First-principles data

With r2SCAN with half a core hole, we obtain for an O atom (of a hydroxyl; neighbours In at 2.13 Å (which has 5 O), In at 2.19 Å (6 O); H at 0.987 Å; 0.99 Å from the defect) at interstitial H (charge +1; as a hydroxyl; nearest metals In at 2.6 Å, In at 2.6 Å, In at 2.9 Å, Ga at 3.1 Å and In at 3.1 Å) in InGaZnO4 (amorphous, low density, 5.24 g/cm³) (remark: such values missed their lab check; a learned potential made the glass) a shift in the O K-edge absorption threshold with respect to the same atom without the defect of 1.97 eV and an O K-edge absorption centroid shift relative to the same atom without the defect of 1.54 eV.